DFT results

I on C's site in C (space group Fd-3m) was studied in r2SCAN with HSE06 band edges, where its emission bandwidth at 300 K for electron capture by a center of charge +2 equals 0.48 eV.

Within r2SCAN with HSE06 band edges, a sodium-on-calcium substitution in Ca₄(CN₂)N₂ (space group No. 62) (multiplicity 4, Wyckoff letter c, fractional position 0.38, 0.25, 0.88) is found to have an emission bandwidth at 300 K for electron capture by a center of charge 0 of 0.43 eV.